Simulation summary

DFT (r2SCAN) gives cubic Co1 Fe3 N4 (space group P-43m, no. 215) a volume of 9 A^3/atom.

DFT (r2SCAN) predicts that tetragonal Al1 Ca1 Ga3 (space group I4mm, no. 107) has a D(E) averaged from about 0.2 eV below to about 0.2 eV above EF of 0.179 states/eV per atom.

DFT (r2SCAN) predicts that the (110) orthorhombic In1 Pd2 Rh1 Sn2 Y3 surface (space group Amm2, no. 38) (slab thickness = 5.3 Å) has a D(E) averaged from about 0.2 eV below to about 0.2 eV above EF of 0.701 states/eV per atom.

DFT (r2SCAN) predicts that a neutral Ni-on-Pd antisite in MnPdNi4 (space group F-43m) (24-atom cell) has a D(E) averaged from about 0.4 eV below to about 0.4 eV above EF of 1.078 states/eV per atom, a spin polarization P close to the Fermi level of -66.09 %, a total spin magnetic moment of the cell of 27.57 Bohr magnetons and a maximum local spin moment of 4.062 Bohr magnetons.